Simulation summary

scalar-relativistic r²SCAN gives the I–Xe pair (neutral atoms, isolated) (energetically lowest electronic state obtained) a ΔE from the lowest to the next-lowest electronic configuration found at R = 3.25 Å of 0.57 eV and a ΔE from the lowest to the next-lowest electronic configuration found at R = 3.5 Å of 0.32 eV.

scalar-relativistic r²SCAN gives an isolated pair of neutral F and Mg atoms (lowest electronic state found, positive if the Mg end is positive) a μ(R = 0.4 Å) of -1.85 D, a μ(R = 0.45 Å) of -3.10 D, a μ(R = 0.5 Å) of -3.26 D, a μ(R = 0.6 Å) of -3.35 D, a μ(R = 0.7 Å) of -3.38 D and a μ(R = 0.8 Å) of 1.06 D.

CCSD(T)//ωB97X-D3(BJ) predicts that the gas-phase dissociation SiMe3I → SiMe2I + CH3 (remark: not checked against measurements) has an energy required to break the bond at T = 0 K of 3.87 eV.

PBE0-D3(BJ)//ωB97X-D3(BJ) gives the reaction BHF$_{2}$(g) → BF$_{2}$(g) + H(g) (remark: not checked against measurements) an energy required to break the bond at T = 0 K of 4.43 eV.

optB88-vdW//rev-vdW-DF2 gives the reaction SiHF2* → SiF2* + H* on Co/Si-terminated CoSi2(110) (remark: the same calculation in rev-vdW-DF2 missed its lab check) an activation energy from the adsorbed reactant of 0.13 eV.

ωB97M-V/C-PCM//B3LYP-D4 predicts that aqueous-phase Si–N bond cleavage by H2O, aided by ethylenediamine, in the SiN_x model cluster SiF$_{3}$-N(SiH$_{3}$)$_{2}$ (with 3 extra explicit water molecules and 1 M etchant, via an associative route) (remark: this method missed its lab check) has a G$_{rel}$ of the reactant complex (RC) at 25 °C, with the infinitely separated reactants set to zero of 23.8 kJ/mol, a Gibbs free energy at 25 °C of adduct intermediate Int1 referenced to the infinitely separated reactants of 3.7 kJ/mol, a ΔG(IM2) relative to isolated reactants (adduct, T = 25 °C) of -53.9 kJ/mol, a Gibbs free energy of TS3 (Si–O bond formation with H transfer) relative to the separated reactants at 25 °C of -12.1 kJ/mol, a G(INT3, adduct) − G(separated reactants) at 25 °C of -24.7 kJ/mol and a G$_{rel}$ of the 4th TS (H transfer, 25 °C, zero at separated reactants) of -5.9 kJ/mol.

LAK on r²SCAN geometries gives an O atom (bonded to 2 In and 2 Ga; 3.04 Å from the defect) at an O vacancy holding one H (charge +1; as H on metal; the missing O was bonded to 2 In, 1 Ga and 1 Zn; nearest metals Ga at 2.0 Å, In at 2.3 Å, Zn at 2.3 Å, In at 2.4 Å and Zn at 3.3 Å) in InGaZnO$_{4}$ in the amorphous state (remark: such values missed their lab check; a learned potential made the glass) a ¹⁷O QCC (C_Q) of -2.50 MHz.

RPBE//rev-vdW-DF2 gives the reaction Ir(CH2CHCH2)2* + O* → Ir(CH2CHCH2)* + CH2CH(CH2)O* on Ir(211) (remark: this method puts whole depositions too far uphill) a reaction energy for separately adsorbed reactants and products of 0.60 eV.

a collision-limit estimate on ωB97M(2)//PBE0-D3(BJ) gives the gas-phase reaction RuI4 → RuI3 + I (remark: not checked against measurements) a log10 k$_{∞}$ (s⁻¹), upper bound, 200 °C of -3.8, a log10 k$_{∞}$ (s⁻¹), upper bound, 300 °C of 0.1 and a log10 k$_{∞}$ (s⁻¹), upper bound, 400 °C of 2.8.

harmonic transition-state theory on RPBE//rev-vdW-DF2 gives the reaction RhCp(CO)2* → Rh(CO)2* + (Cp)* on Rh(111) precovered with 10.2 O per nm² (1.57 nm² cell) (remark: the barrier may be far too high, as the path may not begin at the reactant's lowest pose; DFT didn't follow the whole path; may be too fast, as any rise to the separated fragments isn't counted) a log10 of the probability of reaction per impinging gas molecule at 300 °C, provided the layer does not block it of -36.4.

PBEsol predicts that wurtzite Al0.75Sc0.25N with Y on 4.17% of the cation sites (stress-free, one quasi-random Al34Sc12Y2N48 cell) (remark: the same calculation in r2SCAN+rVV10 missed its lab check) has a thickness coupling coefficient kt² of 18.2 %.

r²SCAN+rVV10 predicts that ZrO$_{2}$ in the polar orthorhombic Pca2_1 phase ((111)-oriented film, 0% biaxial strain) has an average volume per cation of 33.89 Å^3, a mean polar displacement of the anions from their fluorite sites of 0.289 Å and a mean of the two in-plane normal stresses (positive in tension) of 0.0 GPa.

scalar-relativistic r²SCAN gives the H–Ne pair (neutral atoms, isolated) (lowest-energy state found, with respect to the isolated atoms) (remark: not checked against measurements) a V(r = 2 Å) of 0.118 eV, a V(r = 2.2 Å) of 0.051 eV and a V(r = 2.4 Å) of 0.018 eV.

r²SCAN ΔSCF predicts that an interstitial F atom in zinc-blende Si$_{0.5}$Ge$_{0.5}$ (F$\bar{4}$3m, #216) (an ordered alloy, charge -1, atom: Si with 4 Ge at 2.39 to 2.42 Å and 1 F at 2.52 Å, 2.5 Å from the defect) (remark: such values missed their lab check; one k-point can split like atoms by about 0.3 eV; the frozen core may make Si's shifts 10 to 20% too large) has an E$_{B}$(Si 2p) − E$_{B}$(Si 2p, perfect crystal) of -0.32 eV, an initial-state component of the silicon 2p XPS chemical shift, referenced to the defect-free host of -0.30 eV and a ΔE$_{B}$(Si 2p) due to final-state effects (vs. the pristine host) of -0.02 eV.

HSE06 on r²SCAN geometries predicts that amorphous Si$_{2}$N$_{2}$O with one added Mo atom (lowest-energy site per supercell, averaged over supercells) (remark: not checked against measurements; a learned potential made the glass; the guest binds to a flaw of the glass in some cells) has a (3+/2+) level relative to the valence band maximum of 0.21 eV, a (2+/+) level relative to the valence band maximum of 1.37 eV and a (+/0) level relative to the valence band maximum of 2.04 eV.

harmonic transition-state theory on r²SCAN+rVV10//rev-vdW-DF2 predicts that the reaction Mo(CH2CHCH2)Cp(CO)2* + O* → Mo(cyclo[CCHCHCHCH])(CH2CHCH2)(CO)2* + OH* on Mo(111) (remark: the same calculation in rev-vdW-DF2 missed its lab check on barriers; a lower minimum lies just before the saddle) has a base-10 logarithm of the per-site forward rate constant in s⁻¹ at 200 °C and unit coverages of 8.5, a base-10 logarithm of the per-site forward rate constant in s⁻¹ at 300 °C and unit coverages of 9.3 and a base-10 logarithm of the per-site forward rate constant in s⁻¹ at 400 °C and unit coverages of 9.8.

r²SCAN-D4/SMD//B3LYP-D4 with no outer waters gives the aqueous conversion of [MoO2(C2H5O2)(OH)(H2O)] (distorted octahedral, singlet, ligand bound by 1 alcohol O and 1 alcohol OH, protonated at coordinated alcohol O) to [MoO2(C2H6O2)(OH)2] (trigonal bipyramidal, singlet, ligand bound by 1 alcohol OH, protonated at alcohol O and coordinated alcohol O) (balanced by liquid water; ligand, in any protonation state: ethylene glycol) (remark: not checked against measurements) a standard-state Gibbs free energy change (25 °C) of 14.4 kJ/mol.

r²SCAN+rVV10 predicts that wurtzite Al$_{0.75}$Sc$_{0.25}$N doped with 8.33% Ga on the cation sites ((0001) layer biaxially strained by -3%, one quasi-random Al$_{32}$Sc$_{12}$Ga$_{4}$N$_{48}$ structure, one polar domain) (remark: this method missed its lab check) has a d$_{33}$,f along the film normal of 3.84 pm/V.

PBE0-D3(BJ)/SMD//B3LYP-D4 predicts that the aqueous-phase attack of the HF$_{2}$⁻ ion that cleaves the Si–N bond of Si(NH$_{2}$)$_{2}$F-NHSiH$_{3}$ (a cluster representing silicon nitride) (with 2 extra explicit water molecules and 1 M etchant, via an associative route other than the lowest route identified) (remark: this method missed its lab check; ωB97M-V's Si-N barriers are far below those from measured etch rates) has a ΔG‡(25 °C, largest rise from reactants or any earlier minimum) of 59.0 kJ/mol.

ωB97X-D3(BJ) gives gaseous BClI2 (name: chlorodiiodoborane) a B partial atomic charge (Hirshfeld) of 0.06 e, a Cl partial atomic charge (Hirshfeld) of -0.04 e and a charge on each iodine atom by Hirshfeld partitioning of -0.01 e.

RPBE//r²SCAN+rVV10 gives the reaction SiHCl3(g) → SiHCl2* + Cl* (dissociative adsorption) at the two atoms of one dimer (bare Si and bare Si) on otherwise H-covered Si(001)-2×1 (2.36 nm² cell) (remark: not checked against measurements) an adsorption energy before reaction (negative if bound) of 0.15 eV and an overall reaction energy, from the separated reactants to the product of -1.52 eV.

r²SCAN with HSE06 band edges predicts that an interstitial F atom in tetragonal hafnia (HfO$_{2}$) (P4$_{2}$/nmc, #137) (remark: a lower state may be missing; a further charge may be stable) has a lower limit of the stable charge states of -1 e.

scalar-relativistic r²SCAN predicts that the C–Hg pair (neutral atoms, isolated) (lowest electronic state found, positive when Hg carries the partial positive charge) has a μ(R = 0.5 Å) of -1.46 D, a μ(R = 0.6 Å) of -3.24 D, a μ(R = 0.7 Å) of -2.22 D, a μ(R = 0.8 Å) of -1.68 D, a μ(R = 0.9 Å) of -1.13 D and a μ(R = 1 Å) of -0.49 D.

ωB97X-D3(BJ) gives gaseous InCl3(NMe3)⁺ (doublet, in loosely held pieces, cation of: trichloro(trimethylamine)indium) a vibrational zero-point energy of 3.366 eV.

harmonic transition-state theory on optB88-vdW//rev-vdW-DF2 gives the reaction Ru(Me-amd)* + H* → Ru* + HMe-amd* on Al-terminated RuAl(100) (HMe-amd: N,N'-dimethylacetamidine, Me-amd: N,N'-dimethylacetamidinate) (remark: the same calculation in rev-vdW-DF2 missed its lab check on barriers; the saddle is only one stage's, and another may be higher; a lower path, on which other bonds change too, may exist; DFT didn't follow the whole path) a base-10 logarithm of the per-site forward rate constant in s⁻¹ at 200 °C and unit coverages of -1.6, a base-10 logarithm of the per-site forward rate constant in s⁻¹ at 300 °C and unit coverages of 0.9, a base-10 logarithm of the per-site forward rate constant in s⁻¹ at 400 °C and unit coverages of 2.6 and a lg(k$_{rev}$/s⁻¹) at 300 °C, site-normalised, unit coverages of 2.0.

RPBE//r²SCAN+rVV10 gives the reaction C5HF6O2* + H2 → Hhfac + H* at a full inhibitor layer of hexafluoroacetylacetone (enol) (bound by Hhfac → C5HO2F6* + ½ H2; 2.0 per nm²) on clean (110) surface of tungsten (in-plane cell area 1.48 nm²) (remark: r2SCAN+rVV10 missed its lab check on layers' densities and losses; the adsorbed molecule has a nearly broken bond) an activation energy from the adsorbed state of 1.24 eV.

HSE06 on r²SCAN geometries predicts that an In atom (bonded to 5 O; 2.76 Å from the defect) at an O vacancy holding two H (charge 0; as two H on metals; the missing O was bonded to 1 In and 3 Ga; nearest metals Ga at 2.1 Å, Ga at 2.1 Å, In at 2.3 Å, Ga at 2.8 Å and In at 3.5 Å) in In-Ga-O in the amorphous phase (In:Ga at. ratio 1:5) (remark: such values missed their lab check, which had only other elements; a learned potential made the glass) has a C_Q(¹¹⁵In) of -146 MHz.

HSE06 on r²SCAN geometries predicts that a Ga atom (bonded to 5 O at 1.88 to 2.09 Å) (the lower in coupling of 2 such) in In-Ga-O in the amorphous phase (In:Ga at. ratio 1:1) (quenched, defect-free, sample ID 1) (remark: such values missed their lab check; a learned potential made the glass) has a ⁷¹Ga NMR quadrupolar coupling parameter C_Q of -19.8 MHz.

transition-state theory on rev-vdW-DF2 with r²SCAN+rVV10's prefactor predicts that a single Co adatom on bare α-quartz SiO2(0001), closed by siloxane bridges (remark: the same calculation in r2SCAN+rVV10 missed its lab check on barriers; the search for paths was incomplete; a saddle lies slightly off the traced path; the saddle is unconfirmed; only a scale, as the barrier is under 3 kT) has an adatom hop rate per path along the easy diffusion direction at 25 °C of 1.9e+11 s⁻¹, an adatom hop rate per path along the easy diffusion direction at 100 °C of 3.3e+11 s⁻¹, an adatom hop rate per path along the easy diffusion direction at 250 °C of 6.3e+11 s⁻¹ and an adatom hop rate per path along the easy diffusion direction at 400 °C of 9e+11 s⁻¹.

PBEsol + Boltzmann transport with a constant mean free path gives orthorhombic VNbP (Pnma, #62) (at the r2SCAN equilibrium geometry, lattice constants ordered b < a < c) (remark: the same calculation in r2SCAN missed its lab check) a n$_{H}$(295 K) from the magnitude of the mean Hall coefficient of 3.51 ×10²² cm⁻³ and a Hall mobility per nanometre of carrier mean free path (T = 295 K) of 1.54 cm² V⁻¹ s⁻¹.

r²SCAN+rVV10 predicts that lone hafnium adatom on suspended monolayer 1H-MoSe$_{2}$ with one Mo and three of its coordinating Se atoms missing, cut from the upper surface (where the adatom comes to rest after approaching the upper face) (remark: this method missed its lab check) has a z − z$_{mid}$, with z$_{mid}$ the mid-plane of the sheet of -0.13 Å.

TASK gives a stack of Al2O3 on Ga-terminated GaSb(001) (interface 2, the lower cation-terminated (001) face of GaSb against Al2O3) (remark: one small model of the interface; the same calculation in HSE06 missed its lab check) a height of the GaSb valence band maximum above that of amorphous Al$_{2}$O$_{3}$ of 3.51 eV and a CB offset for electrons in GaSb at the barrier of amorphous Al$_{2}$O$_{3}$, E$_{C}$(a-Al$_{2}$O$_{3}$) − E$_{C}$(GaSb) of 1.96 eV.